Computed values

r²SCAN on r²SCAN+rVV10 geometries gives a freestanding (111) membrane of 5 cation layers taken from the rhombohedral R3 polymorph of HfO2 (Miller indices referred to the 5.1 × 5.1 × 5.1 Å cell, 1 HF per face per 44 Å² surface cell, face labels follow the polarization of the film as cut) (remark: not checked against measurements; the film left that phase as it relaxed, and what it became depends on the search) a slab energy in excess of the bulk crystal and free HF at 0 K, divided by the total area of both surfaces of 0.220 J/m^2 and an E − E_ref (ref.: bulk monoclinic P21/c with isolated HF at 0 K) of 264.0 meV per cation.
optB86b-vdW on r²SCAN geometries gives vacancy-mediated migration of Fe in hafnium nitride (HfN) [Fm-3m] (Hf-site substitutional–vacancy pair, vacancy also on the Hf site) (remark: the same calculation in r2SCAN missed its lab check) a Q at fixed vacancy concentration of 3.07 eV.
DFT-r2SCAN predicts that a substitutional Cr impurity at the Ti site in anatase titanium dioxide [I41/amd] (spin state with total moment 1 μB for defect charge +1 and 2 μB for defect charge 0) (remark: such values missed their lab check) has a reorganization energy in charge state +1, from the optimized geometry of charge state 0 of 0.81 eV, an electron–phonon coupling strength (Huang–Rhys factor) in charge state +1, from the geometry of charge state 0 of 18, an effective vibrational energy ħΩ of the charge +1 state along the +1/0 configuration coordinate of 37 meV, a reorganization energy in charge state 0, from the optimized geometry of charge state +1 of 1.00 eV, an electron–phonon coupling strength (Huang–Rhys factor) in charge state 0, from the geometry of charge state +1 of 22 and an effective vibrational energy ħΩ of the charge 0 state along the +1/0 configuration coordinate of 39 meV.
r²SCAN+rVV10//rev-vdW-DF2 gives the surface dissociation step NHNH(ad) → 2 NH(ad) on iridium(100) (remark: not checked against measurements) a Δ_rE for separately adsorbed species of -0.63 eV.
HSE06 ΔSCF on r²SCAN+rVV10 geometries gives an N atom (in C6H18N3Sn; bonded to 2 C and Sn, and to Ge of the surface; one of 2 alike) of reacted Sn(NMe2)4 (split into C6H18N3Sn (on Ge) and C2H6N (on Ge)) on bare Ge(100) in the p(2×2) buckled-dimer reconstruction (θ = 0.78 nm⁻²) (remark: not checked against measurements; other products may be lower) a nitrogen 1s binding energy minus that of nitrogen bonded to 2 carbon atoms and one tin atom in gaseous Sn(NMe2)4 of 0.19 eV.
HSE06 ΔSCF on r²SCAN+rVV10 geometries gives a C atom (in C10H10LaO3; bonded to H, O and 2 C; one of 2 alike) of the adsorbed product of the step O-La(C5H5)2* + O3 → O-La(C5H5)(C5H5O3)* (earlier: LaCp3 binds at O-H and loses Cp as CpH) on α-cristobalite SiO2(101) with 4.9 single silanols per nm² (coverage 0.61 per nm²) (remark: not checked against measurements; the product may have lower forms; less sure, as electrons probably drifted into a level that the hole pulls down) a core-level C 1s binding-energy shift (relative to C bonded to H, 2 C and La in gaseous LaCp3) of 1.78 eV.
DFT-PBEsol gives monoclinic (P21/c) HfO2 with Mg on 3.12% of the cation sites and Mo on 3.12% of the cation sites (stress-free, one quasi-random Hf30MgMoO64 cell) (remark: not checked against measurements) an energy referenced to the polar Pca21 structure of -58.2 meV per formula unit.
DFT-PBEsol gives Nb_5 on clean Ti-terminated TiN(111) (lowest total energy among the structures sampled, no cluster-surface reaction) (remark: the same calculation in r2SCAN+rVV10 missed its lab check; includes a change of the slab's own moment; the program warned about an electronic state; the slab's magnetism may be an artefact) a per-atom atomisation energy of the adsorbed cluster into gas-phase atoms, leaving the clean slab of 6.96 eV.
r²SCAN+rVV10 predicts that the reaction CBr4(g) → CBr3* + Br* (dissociative adsorption; CBr3 goes to the N atom and Br to the Al atom) at two bonded surface atoms (bare Al and bare N) on clean AlN(11-20) surface (periodic cell with a 1.07 nm² cross section) has a ZPE correction to the pre-reaction adsorption energy of 0.01 eV and a zero-point correction to the energy of reaction, from isolated reactants to the product of 0.00 eV.
DFT-HSE06 predicts that interstitial N near the interface of SiO2 on Si3N4 (1.1 Å into the amorphous SiO2 from interface 2, bonded to 1 N + 1 Si at charge +1, bonded to 3 Si at charge -3, Fermi level at the VBM of amorphous Si3N4, against N2 molecules) (remark: one site in one model; includes a wider rearrangement of the stack; the defect moves or rebonds away from this site; not converged with the cell's size; not checked against measurements) has a ΔH_f (q = -2) of 7.41 eV.
DFT-PBEsol predicts that the band of the antisymmetric deformation of CH3 bonded to Al and Rh (one mode per cell) at the reacting site after the step AlMe3 → AlMe2* + Me* on clean (111) surface of rhodium (lateral cell size 1.0 nm²) (remark: such values missed their lab check in r2SCAN+rVV10; the product may have lower forms) has a harmonic normal-mode frequency of 1323 1/cm.
DFT-r2SCAN gives a Ga atom (bonded to 5 O; 3.60 Å from the defect) at an O vacancy (charge +2; the missing O was bonded to 2 In and 1 Ga; nearest metals Ga at 2.0 Å, In at 2.0 Å, In at 2.5 Å, In at 3.4 Å and In at 3.4 Å) in a-In-Ga-O (cation ratio In:Ga = 2:1) (remark: not checked against measurements; a learned potential made the glass; without the cell's charged background, about 0.2 eV higher per unit of positive charge; with the core hole its sign may differ) an initial-state gallium 1s core-electron binding energy minus its mean value in the film without defects of 0.15 eV and an initial-state gallium 1s core-electron binding energy minus that of the same atom without the defect of 0.11 eV.
r²SCAN with a full core hole predicts that the mean spectrum of 8 random O atoms in a-In-Ga-O (cation ratio In:Ga = 3:1) (no defects, quench #5, broadening = 1 eV, energy calibrated to expt. ZnO peak) (remark: not checked against measurements; a learned potential made the glass) has an O K-edge absorption cross section at the 1st of 2 peaks of 1.04 Mb and a maximum cross-section σ_max of O K-edge absorption peak 2 of 2 of 0.72 Mb.
RPBE predicts that adsorbed N atom on the bare (110) surface of copper (θ = 0.93 nm⁻²) (remark: the same calculation in r2SCAN+rVV10 missed its lab check) has a ΔE_ads (negative means binding) of -3.69 eV and an adsorption energy E_ads, with ½ E(N2) as the adsorbate reference of 1.38 eV.
LAK on r²SCAN geometries predicts that an O atom (bonded to 1 Ga and 2 Zn; 3.15 Å from the defect) at an O vacancy holding one H (charge -1; as H on metal; the missing O was bonded to 1 Ga and 3 Zn; nearest metals Zn at 1.7 Å, Zn at 1.9 Å, Ga at 2.2 Å, Zn at 2.6 Å and Ga at 3.2 Å) in a-Ga-Zn-O (cation ratio Ga:Zn = 1:1) (remark: such values missed their lab check; a learned potential made the glass; metals trap two of the electrons) has a ¹⁷O quadrupole coupling C_Q (eQV_zz/h) of 4.34 MHz.
harmonic transition-state theory on rev-vdW-DF2 gives the reaction SiI* → I* + Si* on Si-terminated HfSi(210) (axes b < c < a) (remark: this method missed its lab check on barriers) a log₁₀ of the forward rate constant k_f (s⁻¹) at 200 °C of 11.5, a log₁₀ of the forward rate constant k_f (s⁻¹) at 300 °C of 11.6, a log₁₀ of the forward rate constant k_f (s⁻¹) at 400 °C of 11.7 and a log10 of the site-normalized backward rate constant in s⁻¹ at unit coverages, 300 °C of 8.4.
optB88-vdW on rev-vdW-DF2 geometries gives an ordered monolayer of the sulfonic acid C18H38O3S (R-SO3H → RSO3* + H*, R = octadecyl, H* on a surface anion) on bare rutile GeO2(110) (4.2 molecules per nm², 3 per cell) (remark: not checked against measurements; sensitive to the slab's thickness; not every molecule is bonded to the surface; protons moved, so the layer isn't quite the equation's product) an energy change per molecule on reaction of the gas with the uncoated surface (negative if energy is released) of -4.00 eV.
r²SCAN ΔSCF on HSE06 geometries predicts that an O atom (bonded to 1 Si at 1.64 Å and 1 Hf at 2.02 Å with an angle of 140°; 4.0 Å from the defect's centre; 0.8 Å into the amorphous HfO2 from the interface) at a Si dangling bond (backed by three Si) with N in place of the Si (charge 0; 1.2 Å into the Si from the interface) in a stack of Si(001) with an overlayer of HfO2 (remark: atoms' shifts narrowly missed their lab check; one small model of the interface) has an O 1s binding energy shift relative to the average inside the defect-free amorphous HfO2 of 0.33 eV.
rev-vdW-DF2//r²SCAN+rVV10 gives the reaction Ta-N-H* + Ti(NMe2)4 → Ta-N-Ti(NMe2)3* + HNMe2 (next cycle's ligand exchange; following N-H* + TaCl5 → N-TaCl4* + HCl and then N-TaCl4* + NH3 → N-TaCl3(NH2)* + HCl and then N-TaCl3(NH2)* + NH3 → N-TaCl2(NH2)2* + HCl and then N-TaCl2(NH2)2* + NH3 → N-TaCl(NH2)3* + HCl and then N-TaCl(NH2)3* + NH3 → N-Ta(NH2)4* + HCl; the grafted Ta is bonded to one NH of the surface) on β-Si3N4(0001) surface with 6.0 NH2/nm² and 6.0 NH/nm² (periodic cell with a 1.50 nm² cross section) (remark: not checked against measurements) a binding energy of the reactant to the surface (negative if bound) of -0.69 eV and an E_rxn at the preferred site among those considered (non-interacting reactants to non-interacting products) of -0.54 eV.
rev-vdW-DF2 predicts that SiH3* on I-precovered Mo(110), 6.2 I nm⁻² (simulation cell of 1.12 nm² in the surface plane) (remark: an adsorbed state may be short-lived) has a shortest Si-Mo distance (adsorbate Si, surface Mo) of 2.57 Å, a shortest H-Mo distance (adsorbate H, surface Mo) of 1.90 Å and a largest Si-H bond length inside the adsorbate of 1.63 Å.
r²SCAN+rVV10//rev-vdW-DF2 gives the reaction Co(Me-amd)2* → Co(CH3NC(CH2)NCH3)(Me-amd)* + H* on Si-terminated CoSi2(111) precovered with 6.1 I per nm² (1.49 nm² cell, Me-amd: N,N'-dimethylacetamidinate) (remark: the same calculation in rev-vdW-DF2 missed its lab check on clean surfaces' barriers; the surface itself rearranges; the search may have missed a lower arrangement of the layer; may be bound too weakly, as this method favours another spin) a transition-state energy referenced to the vapor-phase reactant of 0.83 eV.
HSE06 at r²SCAN's lattice predicts that a substitutional B impurity at the Si site paired with a substitutional S impurity at the C site in 4H-silicon carbide (4H host, defect with charge +1 and Cs point-group symmetry) has a mean separation of the defect's boron atom from 3 neighbouring carbon atoms of 1.686 Å.
DD-PBE0 on HSE06 geometries predicts that Cd on Ga's site next to Cd on Ga's site in wurtzite GaN [P63mc] (charge -1, spin 1/2, about Cs symmetry, nucleus: Cd with 4 N at 2.15 to 2.19 Å, part of the defect, 2.19 Å from the atom with the most spin, the higher in isotropic coupling's size of 2 such) has an integrated spin magnetization in the atom's Voronoi volume of 0.032 electrons.
DFT (LDA) predicts that the polar Pca2₁ phase of Hf0.5Zr0.5O2 with 6.25 cat.% Ag and compensating vacancies on 4.69% of O sites (fully relaxed, one Hf15Zr15Ag2O61 SQS, uniform shift-across (SA) switching path through Pbcm, O passing through the cation planes) (remark: not checked against measurements) has a ΔE_sw (switching barrier) of 170.3 meV per formula unit, a ΔE between final and initial polarization states, E_final − E_initial, with dopants kept on their original sites of 17.2 meV per formula unit and a ½ΔP on switching, c-axis component of 66.1 μC cm⁻².